DFT results

chlorotrimethylsilane on the clean Cu(110) surface (not dissociated, surface concentration 0.93E14 cm-2) was studied in rev-vdW-DF2, where its shortest bond from adsorbate Cl to surface Cu equals 2.46 Å.